| crystal | symmetry | system | theory | remark | result |
|---|---|---|---|---|---|
| InGaS2 | R3m, no. 160 | isolated sheet, 2 layers | rev-vdW-DF2 | doubtful | CBM depth below vacuum 5.19 eV |
| lanthanum diantimonide | Cmce, no. 64 | - | r²SCAN | - | volume 31.2 Å^3/atom |
| Y2Ni2Ge | Immm | (100) surface, 4.1 Å film | r2SCAN+rVV10 | - | mean density of states in a window of roughly ±0.2 eV centred on E_F 0.740 states/eV per atom |
| InGa2As2Sb | P3m1, no. 156 | - | PET-MAD-S 1.6+D3(BJ) (machine-learned potential) | - | volume 26.2 Å^3/atom |
| alpha-elemental tin(001) surface | - | 10.0 Å film, hydrogen-capped | PBE | - | slab thickness between the outermost non-H nuclei 8.149 angstrom; minimum interatomic distance excluding H atoms 2.845 angstrom |
| AuCuSn2 | P-3m1 | - | PET-MAD-S 1.6 (machine-learned potential) | - | volume 20.7 Å^3/atom |
| PbSi2 | P3m1, no. 156 | - | PBE | - | mean density of states in a window of roughly ±0.2 eV centred on E_F 0.096 states/eV per atom |
| KCrP2S7 | C2, no. 5 | neutral S vacancy (site 4 of 4), 33-atom cell | PBE | - | largest host-atom relaxation distance 0.421 angstrom |